Calculated properties

According to DFT-PBEsol, tetragonal VHfN2 in P4/mmm (spins ferromagnetic) has a DOS within ~0.4 eV of EF of 0.689 states/eV per atom and a DOS spin polarization near EF of 32.26 %.
At the r2SCAN+rVV10 level, monoclinic Sn4Si4C5Ge3 in Pm (-0.75% biaxial strain in the (100) plane) shows a DOS within ~0.4 eV of EF of 0.123 states/eV per atom.
According to SCAN, trigonal SnIn2Cu9 in P-3m1 has a DOS within ~0.4 eV of EF of 0.266 states/eV per atom.
According to AM05, rhombohedral Al5Cu5Ru2 in R3 (+2% biaxial strain in the (0001) plane, other dimensions held) has a DOS within ~0.4 eV of EF of 0.450 states/eV per atom.
According to PBE+D3(BJ), monoclinic Mo2W2SeTe7 in Pm (-2% biaxial strain in the (001) plane) has a DOS within ~0.4 eV of EF of 0.300 states/eV per atom, an E_strain of 8.874 meV/atom and an average in-plane stress (σxx + σyy)/2 (tensile > 0) of -3.158 GPa.
At the r2SCAN+rVV10 level, tetragonal NiO in P4/nmm shows a DOS within ~0.4 eV of EF of 0.655 states/eV per atom.
According to optB86b-vdW, InB5P6 in Amm2 has a DOS within ~0.4 eV of EF of 0.098 states/eV per atom.
According to AM05, monoclinic AlB6N4As3 in Cm has a DOS within ~0.4 eV of EF of 0.128 states/eV per atom.
At the DFT-PBEsol level, trigonal NbTa4HfC6 in P3m1 (+2.4% uniaxial strain along [11-20]) shows a DOS within ~0.4 eV of EF of 0.306 states/eV per atom, an E_strain of 9.532 meV/atom and a uniaxial normal stress (compression negative) of 11.36 GPa.
At the DFT (LDA) level, orthorhombic NbTa3C4 in Cmmm shows a DOS within ~0.4 eV of EF of 0.321 states/eV per atom.
According to vdW-DF-C09, tetragonal Ni9PtFe2 in P4/mmm (+3% biaxial strain in the (001) plane) has a DOS within ~0.4 eV of EF of 1.082 states/eV per atom, a DOS spin polarization near EF of -50.29 % and a maximum local spin moment of 2.753 μ_B.
According to rVV10, monoclinic ReMo3S6Se2 in Cm (+1.5% shear strain between [100] and [010]) has a DOS within ~0.4 eV of EF of 0.289 states/eV per atom, an E_strain of 0.232 meV/atom and a shear stress component of 0.255 GPa.
According to DFT-PBEsol, hexagonal AlTa3C2 in P63/mmc (-1% biaxial strain in the (0001) plane) has a DOS within ~0.4 eV of EF of 0.173 states/eV per atom, an E_strain of 4.191 meV/atom and an average in-plane stress (σxx + σyy)/2 (tensile > 0) of -5.190 GPa.
According to r2SCAN+D3(BJ), orthorhombic W3TaS8 in Pmm2 (at 4 GPa) has a DOS within ~0.4 eV of EF of 0.199 states/eV per atom.
At the GFN1-xTB (tight binding) level, orthorhombic MoWNb2S8 in Pmm2 (+3% biaxial strain in the (010) plane, other dimensions held) (remark: doubtful: it relaxed to a cell whose proportions differ from the given one's by over 8%) shows a DOS within ~0.4 eV of EF of 0.521 states/eV per atom, an E_strain of 17.34 meV/atom and an average in-plane stress (σxx + σyy)/2 (tensile > 0) of 5.050 GPa.
At the DFT-PBE level, tetragonal VLiO2 in I41/amd (+2.4% uniaxial strain along [110]) shows a DOS within ~0.4 eV of EF of 0.527 states/eV per atom, a maximum local spin moment of 1.524 μ_B, an E_strain of 2.563 meV/atom and a uniaxial normal stress (compression negative) of 3.874 GPa.